crystal  system  functional  remark  result
SH,H-co-terminated Ge(100)-(2×1), one SH and one H per dimer, with same-side placement of every SH in the row  etch step (*Ge)2(*GeH)Ge(SH) + HF(g) + H2O(g) → (*Ge)2GeF(SH) + *GeH2 + H2O(g) (HF breaking the Ge-Ge dimer bond, with H2O as the proton's relay), initial geometry of the site Ge: Ge–S 2.26 Å, Ge–Ge 2.45, 2.46 and 2.50 Å, 1.28 nm² in-plane cell  ωB97M-V//r²SCAN+rVV10  not checked against measurements  co-adsorption energy of both molecules before reaction (negative if bound) -1.06 eV; reaction energy (from the separated reactants to the separated products) -0.46 eV; reaction energy (from the separated reactants to the adsorbed products, before desorption) -0.83 eV; desorption energy of the gaseous product 0.36 eV
hydroxylated α-quartz SiO$_2$(0001) (9.7 geminal silanols/nm²)  etch step (*O)SiF3 + HCl(g) + NH3(g) → *OH + NH3(g) + SiClF3(g) (HCl breaking the last Si-O back bond, with NH3 as the proton's relay; once the site has reacted with 1 HF), 1.44 nm² surface cell  RPBE//r²SCAN+rVV10  not checked against measurements; a proton is already shared or passed in the adsorbed state  co-adsorption energy of both molecules before reaction (negative if bound) -0.62 eV
(0001) surface of β-Si$_3$N$_4$ terminated by Cl (6.0 nm⁻²) and NH (6.0 nm⁻²)  etch step (*N)2(*NH)SiCl + HF(g) + H2O(g) → (*N)2SiClF + *NH2 + H2O(g) (HF breaking the Si-N back bond (to *NH), with H2O as the proton's relay), 1.50 nm² surface cell  r²SCAN+rVV10  not checked against measurements  co-adsorption energy of both molecules before reaction (negative if bound) -0.75 eV
dimerized Si$_{0.5}$Ge$_{0.5}$(100) with OH at the Si end and H at the Ge end of each dimer, on alternating sides of the row  etch step (*Ge)2(*GeH)Si(OH) + HF(g) + HF(g) → (*Ge)2SiF(OH) + *GeH2 + HF(g) (HF breaking the Si-Ge dimer bond, with a second HF as the proton's relay), central Si with r(Si–O) = 1.66 Å and r(Si–Ge) = 2.39, 2.39, 2.46 Å before reaction, scissile bond 2.46 Å, A$_{cell}$ = 1.22 nm²  HSE06-D3(BJ)//r²SCAN+rVV10  not checked against measurements; one random arrangement of the alloy  co-adsorption energy of both molecules before reaction (negative if bound) -1.29 eV; reaction energy (from the separated reactants to the separated products) -1.24 eV; reaction energy (from the separated reactants to the separated products, at the best site found) -1.31 eV; reaction energy (from the separated reactants to the adsorbed products, before desorption) -1.68 eV; desorption energy of the gaseous product 0.44 eV